Within DFT-HSE06, H_O in low-density a-InGaZnO₄ (5.53 g/cm³) (mean value over the sites) (remark: a learned potential made the glass; not checked against measurements) is found to have a reaction energy per H of filling the vacancy from H2 gas (negative if favourable) (charge 0 when empty and +1 when filled, Fermi level at the conduction band minimum) of -0.20 eV and a reaction energy per H of filling the vacancy from H2 gas (negative if favourable) (charge +2 when empty and +1 when filled, Fermi level at the conduction band minimum) of -0.62 eV.
An ordered monolayer of the amine C18H39N (R-NH2 → RNH2*, R = octadecyl) on clean W(110) (surface density 3.54 molecules per nm², 1 in each cell) was studied in optB88-vdW on rev-vdW-DF2 geometries (remark: not checked against measurements; noisy by about 0.05 eV), where its work function of the uncoated surface equals 5.06 eV.
Within r2SCAN+rVV10, H2 adsorbed on a full inhibitor layer of CF3COOH (bound by CF3COOH + OH* → C2O2F3* + H2O; 0.7 per nm²) on methylated amorphous SiO2 (a model of SiOCH), with 2.8 Si-CH3 and 1.4 OH per nm² (1.45 nm² cell) (remark: this method missed its lab check on layers' densities and losses; one patch of a glass that a learned potential made; the slab may have a lower form) is found to have a molecular adsorption energy (negative if bound) of -0.08 eV.
Ce_Mg in magnesium oxide (MgO) was studied in DD-RSH-CAM (remark: not checked against measurements), where its zero phonon line (hole capture at charge +1) equals 4.35 eV, its relaxation energy (hole capture at charge +1) equals 1.30 eV, its mean phonon energy (hole capture at charge +1) equals 88 meV, its lower bound on the Huang Rhys factor (hole capture at charge +1) equals 14.8, its classical barrier to nonradiative capture (hole capture at charge +1) equals 1.80 eV and its emission peak if radiative (hole capture at charge +1) equals 3.05 eV.
Within DFT-r2SCAN, an O atom (bonded to 2 In and 1 Ga; to 2 In and 2 Ga without the defect; 3.03 Å from the defect) at an O vacancy holding one H (charge +1; as H on metal; the missing O was bonded to 1 In, 1 Ga and 1 Zn; nearest metals Ga at 2.0 Å, Zn at 2.0 Å, In at 2.2 Å, In at 3.2 Å and In at 3.3 Å) in a-In–Ga–Zn–O with cation ratio In:Ga:Zn = 4:2:3 (remark: such values missed their lab check; a learned potential made the glass; includes a lasting rearrangement of the glass) is found to have a quadrupole coupling C_Q of ¹⁷O of 4.65 MHz and a field-gradient asymmetry η of 0.48.
Si₃Ge in the P-4m2 structure with 1.56% substitution of Ge by B (1.9×10²⁰ cm⁻³) (ordered alloy, neutral dopants in a periodic supercell, undoped r2SCAN lattice parameters, without SOC) was studied in DFT-r2SCAN (remark: not checked against measurements), where its band velocity relative to the undoped band's (corrected for the array's band folding, at the Fermi surface) equals 0.99, its spectral weight kept by the unfolded band (at the Fermi surface) equals 98 %, its share of the band on B (at the Fermi surface) equals 0.8 % and its share of the band on the replaced atom before doping (at the Fermi surface) equals 0.6 %.
Within HISS, V_In in c-indium(III) oxide (6-fold O-coordinated In site, mean distance 2.19 Å, total magnetic moment 2 μB for q = +1 and 1 μB for q = 0) (remark: the same atoms are lower as another defect; such barriers missed their lab check, and real ones can be far lower) is found to have a classical capture barrier from the configuration-coordinate curves (electron capture at charge +1) of 0.17 eV and a Marcus capture barrier (electron capture at charge +1) of 0.18 eV.
wurtzite AlN alloyed with Zn and V at 4.17% and 2.08% of the cation sites, respectively (fully relaxed, one Al₄₅Zn₂VN₄₈ SQS, uniform switching through the layered hexagonal (P6_3/mmc) structure) was studied in r2SCAN+rVV10 (remark: this method missed its lab check; real films switch at far lower fields), where its intrinsic coercive field from the path's steepest slope (forward) equals 29.6 MV/cm and its intrinsic coercive field from the path's steepest slope (backward) equals 29.5 MV/cm.
Within r2SCAN+rVV10, wurtzite AlN doped with 8.33% Er on the cation sites (zero stress, one Al₄₄Er₄N₄₈ SQS supercell, best unconstrained minimum-energy path found for switching 48 f.u.) (remark: not checked against measurements) is found to have a switching barrier of 75.0 meV per formula unit.
Tl_Si in silicon (Si) (lowest formation energy configuration for each q) was studied in DFT-r2SCAN, where its isotropic principal value of the elastic dipole (positive if it expands the crystal) (charge -1, Fermi level at the valence band top) equals 7.3 eV.
Within ωB97M-V//ωB97X-D3(BJ), the gas-phase dissociative electron attachment e⁻ + FeCp(NH2) → Fe(NH2)⁻ + Cp (remark: not checked against measurements) is found to have a thermochemical threshold energy at 0 K of 2.68 eV.
Within DFT-r2SCAN, an intact N₂ molecule in the interstitial space of amorphous In–Ga–Zn oxide (In/Ga/Zn = 3/2/1) (Q = 0, molecular N₂ configuration, N–metal coordination number 0 for both atoms) (remark: a learned potential made the glass) is found to have a N-N bond length of 1.099 Å, a highest harmonic wavenumber of the defect's atoms, with the host held of 2334 cm-1 and a mean Bader charge of that N of -0.06 e.
Within r2SCAN on r2SCAN+rVV10 geometries, the reaction Si-O + HCl → Si-Cl + H-O of one molecule with one Si-O bond in amorphous SiO2 with one OH group to six Si (modelled as Si36O75H6) (at one 1.61 Å bond picked for a low transition state, with the attacked Si bonded to 4 O, and the leaving O to 2 Si at an angle of 140° to the bond) (remark: not checked against measurements; the glass is a bond-switching model) is found to have an energy of the molecule beside the bond before it reacts (relative to the free gas and the empty glass) of -0.22 eV.
TiO₂ (rutile phase, 8-f.u. supercell, 1 Ti replaced with Sn) (coherent (101) epilayer on MoO₂ substrate, SG P1, ideal rutile crystal axes) was studied in DFT-PBEsol (remark: the same calculation in PBEsol on the r2SCAN+rVV10 structure missed its lab check; for one orientation of the dopants), where its optical permittivity along a equals 6.00, its optical permittivity along b equals 6.20 and its optical permittivity along c equals 7.75.
loss of one H atom from adsorbed CH₄ to the surface, forming CH₃* and H*, on Si-terminated WSi₂(112) in the tetragonal phase was studied in RPBE//rev-vdW-DF2 (remark: not checked against measurements), where its reaction energy (each species adsorbed separately) equals -0.76 eV.
Within transition-state theory on rev-vdW-DF2//r2SCAN+rVV10, the reaction N-H* + Si2Cl6 → N-Si(SiCl3)Cl2* + HCl on NH₂/NH-terminated amorphous Si₃N₄ (4.3 NH₂/nm², 4.3 NH/nm²) (surface cell area 1.16 nm², p = 10 Pa) (remark: this method missed its lab check on sticking probabilities; includes a surface proton's move; its edge-sharing tetrahedra may be unusually reactive; one patch of a glass that a learned potential made; the slab has a lower form) is found to have a Arrhenius activation energy of the reaction from the adsorbed state (250 °C) of 0.60 eV and a log10 of the rate constant of the reaction from the adsorbed state in s⁻¹ (250 °C) of 6.7.
Within r2SCAN+rVV10, a C atom (bonded to H, 2 C and Ru; one of 4 alike) of intact adsorbed Ru(EtCp)2 on clean Mo(110) (at a coverage of 0.89/nm²) (remark: partly dissociated, with a bond stretched by over 18%) is found to have a bond length C-H of 1.08 Å, a shortest bond length C-C of 1.41 Å, a longest bond length C-C of 1.43 Å, a bond length C-Ru of 2.17 Å and a height above the adsorbate-free surface's top heavy atom of 3.8 Å.
Within r2SCAN+rVV10, an unsupported (001) nanosheet comprising 6 cationic layers of m-HfO₂ (P21/c) (2×1 cell, bare, doped with 2 N for O and 1 O vacancy per 53 Å² cell, dopants in the middle layers) (remark: not checked against measurements) is found to have a mean change in the bond vectors far from the dopants of 0.04 Å.
SiGe (F-43m) with 6.25% of the Ge atoms replaced by Tl (1.5×10²¹ cm⁻³) (ordered alloy, neutral dopants in a periodic supercell, undoped r2SCAN lattice parameters, without SOC) was studied in DFT-r2SCAN (remark: not checked against measurements), where its shift of the valence band edge on doping (aligned at the host's cores) equals 0.306 eV, its spectral weight kept by the valence band edge equals 85 %, its share of the valence band edge on Tl equals 9.3 %, its shift of the conduction band edge on doping (aligned at the host's cores) equals 0.112 eV, its spectral weight kept by the conduction band edge equals 96 % and its share of the conduction band edge on Tl equals 3.3 %.
Within rev-vdW-DF2//r2SCAN+rVV10, the reaction [CH3O3S]* + Hf(NMe2)4 → NMe2* + [CH3O3S]Hf(NMe2)3* (Hf(NMe2)4 = tetrakis(dimethylamido)hafnium) at a full inhibitor layer of methanesulfonic acid (bound by MeSO3H → CH3SO3* + ½ H2; 5.4 per nm²) on clean Cu(111) (1.48 nm² periodic slab model) (remark: not checked against measurements; a surface atom is drawn up, over an unknown barrier; includes a rearrangement of the surface; the reference layer relaxed to a lower form) is found to have a reaction energy (from the separated reactants to the adsorbed products) of -0.76 eV.
Within DFT-HSE06, amorphous indium gallium oxide (1:5 In:Ga) with one O replaced by F (O site, d(Ga–O) = 1.87, 1.94 Å and d(In–O) = 2.16 Å in the defect-free cell) (remark: a learned potential made the glass; not checked against measurements; one site in one model) is found to have a reaction energy of filling the O vacancy (negative if favourable) (from ½F2, charge 0 when empty and +1 when filled, Fermi level at the conduction band minimum) of -3.99 eV and a reaction energy of filling the O vacancy (negative if favourable) (from ½F2, charge +2 when empty and +1 when filled, Fermi level at the conduction band minimum) of -4.88 eV.
an asymmetric Σ5 (430)/(100) [001] tilt boundary in fcc gold was studied in DFT-r2SCAN, where its radius of the largest interstitial hole, to the nearest nucleus equals 2.28 Å.
GaN(0001) with 75% of the surface Ga atoms terminated by OH and 25% by H₂O, after replacement of 5.7 OH/nm² with Br (in-plane supercell area: 1.05 nm2) was studied in r2SCAN+rVV10 (remark: a rebuilt layer, which a real surface needn't reach; the polar slab has an unscreened field; the starting surface has a lower form), where its highest occupied level of the slab's upper half (relative to vacuum) equals -6.87 eV and its lowest unoccupied level of the slab's upper half (relative to vacuum) equals -3.77 eV.
Within rev-vdW-DF2, the CH₂C(O)CHCHCHC + O → CH₂C(O)CCHCHC + OH reaction with all species adsorbed on Rh(211) (remark: not checked against measurements) is found to have a reaction energy (each species adsorbed separately) of -0.33 eV.
The reaction aniline → C6H6N* + H* (by C-H scission) on bare C54-TiSi2(001) (1.57 nm² cell, gas at 10 Pa) was studied in transition-state theory on optB88-vdW//r2SCAN+rVV10 (remark: r2SCAN+rVV10 missed its lab check on sticking probabilities; assumes that the H is carried off; includes a rearrangement of the surface; the slab has a lower form; with estimated vibrations), where its log10 of the net rate per site in s⁻¹, ignoring competing reactions (150 °C) equals -2.2, its log10 of the net rate per site in s⁻¹, ignoring competing reactions (250 °C) equals 0.6, its log10 of the net rate per site in s⁻¹, ignoring competing reactions (350 °C) equals 1.9 and its log10 of the net rate per site in s⁻¹, ignoring competing reactions (450 °C) equals 1.7.
a free-standing (101) slab of tetragonal (P42/nmc) ZrO₂ with 5 cation layers (orientation given for a 3.6 × 3.6 × 5.2 Å bulk cell, excess oxygen bound as peroxide, 1 O per 45 Å² cell on each surface) was studied in r2SCAN+rVV10 (remark: not checked against measurements), where its surface energy (mean of both faces, relative to the crystal and free O2 at 0 K) equals 1.44 J/m2, its energy relative to the bulk monoclinic (P21/c) phase and free O2 at 0 K equals 469.1 meV per cation, its energy of the crystal that it was cut from relative to the bulk monoclinic (P21/c) phase equals 60.9 meV per cation, its energy change from the bare film (per O added as a peroxide, taking up O2, negative if favorable) equals -0.064 eV, its magnitude of the difference between its faces' vacuum levels equals 0.00 eV and its change in ionisation energy from the bare film (from the bulk band edge, mean of both faces) equals 0.61 eV.
gaseous WF3⁺ (singlet, cation of: tungsten trifluoride) was studied in ωB97X-D3(BJ) (remark: a ground state's spin is unsure), where its harmonic wavenumber (mode 2 of 6 in ascending order) equals 125 cm-1, its harmonic wavenumber (mode 3 of 6 in ascending order) equals 170 cm-1, its harmonic wavenumber (mode 4 of 6 in ascending order) equals 766 cm-1, its harmonic wavenumber (mode 5 of 6 in ascending order) equals 785 cm-1 and its harmonic wavenumber (mode 6 of 6 in ascending order) equals 822 cm-1.
an O vacancy near the interface of amorphous HfO2 on amorphous SiO2 (0.6 Å into the amorphous HfO2 from interface 2, total charge +1, reaction: H in the O vacancy → the vacancy + H on a nearby anion) was studied in HISS (remark: one path at one site in one model; an end point may not be fully relaxed; more than one step, with one saddle converged; the path dips below its start; not checked against measurements), where its forward barrier equals 2.17 eV.
Within ωB97M-V without VV10//ωB97X-D3(BJ), gaseous WO2(NMe2) (name: (dimethylamido)dioxotungsten) (remark: not checked against measurements) is found to have a mean static electronic polarizability of 12.0 Å³.
the 6-cation-layer brookite TiO₂(001) slab in vacuum (indexing cell 9.2 Å × 5.4 Å × 5.1 Å, H₂O uptake of 7 per 50 Å² per side) was studied in r2SCAN+rVV10 (remark: not checked against measurements; some molecules are loosely bound and turn easily; sensitive to the arrangement of H; the k-mesh can miss a band edge), where its ionisation energy (mean of both faces) equals 6.92 eV, its electron affinity (mean of both faces) equals 4.12 eV and its computed band gap (counting any surface states) equals 2.80 eV.
Within DFT-r2SCAN, a vacancy of Zn next to interstitial H in wurtzite ZnO [P63mc] (charge -1, Cs symmetry, local vibrational mode: the 5th highest of 5 found about its light atoms, mostly of atoms other than the defect's H, in a phonon gap) (remark: its lab check passed, but had no case like this; further local modes may be missing) is found to have a harmonic wavenumber of 340 cm-1, a harmonic wavenumber (D in place of the defect's H) of 334 cm-1 and a harmonic wavenumber (¹⁸O in place of ¹⁶O at an O 0.98 Å from the defect's H) of 329 cm-1.
Within RPBE//rev-vdW-DF2, the decomposition of surface-bound CH₃C(CH₃)CH₃ to surface-bound CH₃C(CH₂)CH₃ and hydrogen adatom on Ru(0001) (remark: the saddle is mainly another motion than the bond's breaking) is found to have an activation barrier from the adsorbed reactant of 0.38 eV.